crystal & symmetry & method & remark & enthalpy of mixing ΔH_mix from the P6/mmm end members WO3 and MoO3 [meV/atom] \\
\hline
Mo2WO9 & Cmmm & r²SCAN & doubtful: the cell and its end members may not have kept one structure & 0.937 \\